Computed values

Within r2SCAN + spin-orbit coupling, holes in rock-salt ZnO (Fm-3m) is found to have a thermoelectric power (TEP) at room temperature with doping of 1e+18 per cubic centimetre of 787 uV/K, a thermoelectric power (TEP) at room temperature with doping of 1e+19 per cubic centimetre of 588 uV/K, a thermoelectric power (TEP) at room temperature with doping of 1e+20 per cubic centimetre of 391 uV/K and a thermoelectric power (TEP) at room temperature with doping of 1e+21 per cubic centimetre of 203 uV/K.